Simulation summary

1. low-density amorphous InGaZnO4 (5.24 g/cm³), 24 Zn atoms, quenched, defect-free, sample ID 6: r2SCAN (remark: not checked against measurements; a learned potential made the glass) mean initial-state Zn 1s binding-energy shift (of the 3 bonded to 3 O, relative to the mean of all) 0.50 eV, mean initial-state Zn 1s binding-energy shift (of the 18 bonded to 4 O, relative to the mean of all) -0.07 eV, mean initial-state Zn 1s binding-energy shift (of the 3 bonded to 5 O, relative to the mean of all) -0.10 eV